Simulation summary

Task: estimate the DFT (PBEsol) result for alpha-Ti (P63/mmc) (remark: doubtful).
Answer: resistivity from phonons at 300 K (in the basal plane) 52.70 μΩ cm
In experiments on it, the resistivity is 45.35 μΩ cm (α, hexagonal close-packed, single crystal, in the basal plane, 298 K).